DFT results

| crystal | symmetry | functional | result |
|---|---|---|---|
| monoclinic Cs2 H6 K1 N3 | Cm | PET-OMat-S (machine-learned potential) | volume 18 Å³/atom |
| orthorhombic ordered YSb0.2As0.8 | Immm | SevenNet-l3i5 (machine-learned potential) | lowest optical phonon at the zone centre (negative if imaginary) 56.09 cm⁻¹ |
| SrLaSi2 | Pmc21 | r2SCAN | phonon-limited resistivity at 300 K 129 μΩ cm |
| tetragonal Ge3 Pt1 Sr1 | I4mm | PBEsol | density of states within about 0.2 eV of the Fermi level 0.324 states/eV per atom; Drude plasma energy (mean over directions) 4.726 eV; Drude plasma energy (in the basal plane) 5.000 eV; Drude plasma energy (along c) 4.124 eV; resistivity times mean free path, ρλ (mean over directions) 17.59 10⁻¹⁶ Ω m²; resistivity times mean free path, ρλ (in the basal plane) 16.37 10⁻¹⁶ Ω m² |